According to r²SCAN+SOC, hexagonal TaNb5N6 [P-6m2, #187] has a volume of 10.6 Å³ per atom.
At the HSE12 level, Lu2Se3 [R-3c] shows a volume of 27.4 Å³ per atom.
According to PET-OMat-S (machine-learned potential), triclinic Cu4Zn2Ge2Se5S3 [P1, #1] has a volume of 21.1 Å³ per atom.
According to HSE06, orthorhombic NbVIr2O8 [Immm, #71] has a calculated band gap of 0.00 eV.
At the optB86b-vdW level, tetragonal HfSe [I4_1md, #109] (remark: without LO-TO splitting) shows a highest zone-center phonon frequency of 223 cm⁻¹.
At the PBEsol level, monoclinic In2AlGaP3As [Cm, #8] ((010) biaxial strain, ε∥ = +1%, ε⊥ = 0) (remark: doubtful) shows a mean electronic relative permittivity of 11.16 and a long-wavelength refractive index (mean over directions) of 3.341.
According to HISS, TaMoSiC3 [P3m1] has a density of states within about 0.2 eV of the Fermi level of 0.293 states/eV per atom.
According to rVV10, trigonal Pt3Se4Te2 [P3m1, #156] (external pressure of 2 GPa) has a lowest optical phonon at the zone centre (negative if imaginary) of 34.47 cm⁻¹.
At the OFR2 level, rhombohedral manganese(II) metasilicate (MnSiO3) [R-3, #148] ((0001)-plane biaxial strain: +1.6%) shows a largest spin moment on one atom of 4.433 μB.
According to r2SCAN, trigonal Y2CF2 [P-3m1, #164] (remark: without LO-TO splitting) has a highest zone-center phonon frequency of 550 cm⁻¹.
According to mBEEF, HgAl4Sb4S [R3m] has a formation energy of -0.33 eV per atom.
At the PBEsol level, tetragonal Zr2PdCu2 [I4/mmm, #139] shows a bulk modulus of 136 GPa.